First-principles data

zinc-blende GaAs (space group F-43m), Ta on Ga's site, charge +1, spin 1/2, about D2d symmetry, nucleus: As with 4 Ga at 2.45 to 2.46 Å, 4.73 Å from the atom with the most spin, mean of 4 alike by HSE (remark: the isotropic part lacks core polarization; in a test radical the isotropic part was over 25% off the all-electron value) => isotropic ⁷⁵As hyperfine coupling a -0.94 MHz, axial ⁷⁵As hyperfine coupling b (A∥ = a + 2b) 1.42 MHz